Computed values

compound & method & remark & result \\
\hline
interface of Cd$_{0.1875}$Mg$_{0.8125}$S$_{0.8125}$Se$_{0.1875}$ with Al$_{0.6875}$Ga$_{0.3125}$As$_{0.875}$P$_{0.125}$ on a (110) Ge substrate & HSE06 + spin-orbit coupling & - & hole barrier from Cd$_{0.1875}$Mg$_{0.8125}$S$_{0.8125}$Se$_{0.1875}$ into Al$_{0.6875}$Ga$_{0.3125}$As$_{0.875}$P$_{0.125}$ -1.801 eV; calculated bandgap of Cd$_{0.1875}$Mg$_{0.8125}$S$_{0.8125}$Se$_{0.1875}$ 3.633 eV; calculated bandgap of Al$_{0.6875}$Ga$_{0.3125}$As$_{0.875}$P$_{0.125}$ 1.974 eV \\
a-Sc$_{0.7}$B$_{0.3}$O$_{1.5}$ in contact with 4H-SiC & r2SCAN & a learned potential made the glass & insulator mass density ρ 2.957 g/cc; electronic contribution to the insulator's dielectric constant 3.350 \\
a-Ta$_{0.9}$La$_{0.1}$O$_{2.4}$ in contact with ML MoS$_{2}$ & dielectric-dependent PBE0 & a learned potential made the glass; this method failed its lab check & calculated gate dielectric bandgap 5.572 eV \\
film of PtTe (0001) [R$\bar{3}$m] on BAs (111)B [F$\bar{4}$3m] & r²SCAN+rVV10 with HSE06 band edges & this method failed a lab check: a barrier's change between two metals on one substrate & Schottky barrier Φ$_{n}$ 1.27 eV; Schottky barrier Φ$_{p}$ 0.48 eV \\
YZn–AlN (10$\bar{1}$0) interface & r2SCAN & - & interface energy E$_{int}$ 1.37 J/m² \\
I-42d CuAlSe2(110) on F-43m AlAs(110) & r²SCAN+rVV10 & - & hole barrier from CuAlSe$_{2}$ into AlAs 0.21 eV \\
Ag$_{2}$SiS$_{3}$ (10$\bar{1}$) [P2$_{1}$/c] grown on Al$_{4}$C$_{3}$ (0001) [R$\bar{3}$m] & r²SCAN+rVV10 with HSE06 band edges & - & hole barrier from Ag$_{2}$SiS$_{3}$ into Al$_{4}$C$_{3}$ -1.67 eV; electron barrier from Al$_{4}$C$_{3}$ into Ag$_{2}$SiS$_{3}$ -1.31 eV \\
Au (001) bonded to SrMoO$_{4}$ (001) & r²SCAN+rVV10 with HSE06 band edges & - & Schottky barrier Φ$_{n}$ 1.54 eV \\